First-principles data

formula, symmetry, case, expt., functional, remark, result
TaSrSO7, P-1, -, -, r²SCAN, -, cell volume per atom 13.5 A^3/atom
Ga2MoAs4, P-6m2, -, -, HSE, -, calculated E_g^dir 0.81 eV
VSi2N4, P63/mmc, "double counting: fixed, bands: r2scan, kelvin: 600", -, r2SCAN+DMFT at 600 K with a fixed double counting, -, "magnetic-ion character at the poorer band edge in DMFT, set to 0 if gapless or if a wide band determines the gap 0.00 %"
Sn3Co3As4, P21/c, -, -, r2SCAN+rVV10, -, cell volume per atom 17.4 A^3/atom
Mn5MoTaHf2, R-3m, -, -, r²SCAN, -, total magnetic moment per atom 0.00 μB/atom
FeCoAl4, P4/mmm, no spin, -, r²SCAN, -, K_0 162 GPa
Ni5CaN4, P4/m, -, -, r²SCAN, -, E_form 0.13 eV/atom
strontium difluoride, P4/nmm, -, SrF2 (Fm-3m): formation enthalpy = -1215 kJ/mol (298 K), r²SCAN, -, E_form -4.16 eV/atom
La2Ca2O5, P-1, -, -, "the learned potential PET-MAD, at its own relaxed structure and not DFT's", -, mean atomic volume of the MLFF-optimized structure 15.51 A^3/atom; MLIP formation energy (MLIP-relaxed structures) -3.428 eV/atom; MLIP energy above competing phases (MLIP-relaxed structures) 51 meV atom⁻¹
SrCu2Te2, P-3m1, -, -, r2SCAN+rVV10, -, D_calc 6.22 g/cm3; cohesion energy 3.78 eV/atom
Ru2Fe, Cmcm, -, -, r²SCAN, -, K_0 253 GPa
IrLuO4, P2/c, -, -, r²SCAN, -, total magnetic moment per atom 0.00 μB/atom
Cr3Ti2HfGe3, Amm2, -, -, r²SCAN, -, total magnetic moment per atom 0.61 μB/atom
Al2NiGeO6, R3, -, -, HSE, the magnetic order is undecided, total magnetic moment per atom 0.20 μB/atom
Zr5Sc4S9, P-6m2, -, -, r2SCAN+rVV10, -, average discharge voltage to a 0.05 V cutoff vs. Li metal 0.25 V; specific capacity Q for Li at potentials ≥ 0.05 V 522 mAh/g; volume change on Li uptake down to 0.05 V 95 %
diindium monoxide, Ibam, -, -, r²SCAN, -, cell volume per atom 20.3 A^3/atom
IrRuTiO6, P42nm, -, -, r2SCAN+U, -, cell volume per atom 10.6 A^3/atom
Ti2Mn2FeAl, Cmcm, -, -, r²SCAN, -, total magnetic moment per atom 0.82 μB/atom
TiMnCaN3, C2/m, -, -, r²SCAN, -, largest atomic magnetic moment 2.79 Bohr magnetons; net magnetization 0.00 T; E(lowest non-FM order) − E(FM) -244 meV per magnetic atom
AlFeO3, P2/c, -, "AlFeO3 (orthorhombic, Pna21): saturation moment per atom = 0.08 μB (powder, approximate, spontaneous magnetization per Fe)", r2SCAN+U, -, total magnetic moment per atom 0.00 μB/atom
Cu3BiFr2F11, Cm, -, -, r2SCAN+U, -, calculated bandgap energy 2.66 eV
RuBiLaO5, Imm2, -, -, r2SCAN+rVV10, -, cell volume per atom 14.0 A^3/atom
RbTlI2Br2, Ama2, -, -, HSE, -, calculated E_g^dir 3.09 eV; D_calc 3.87 g/cm3; energy relative to the most stable decomposition products -6 meV atom⁻¹
Zr2Cr3Ni, Cmcm, -, -, r²SCAN, -, D_calc 6.89 g/cm3; energy relative to the most stable decomposition products 128 meV atom⁻¹; cohesion energy 4.44 eV/atom; density of states at the Fermi level 0.74 per eV per atom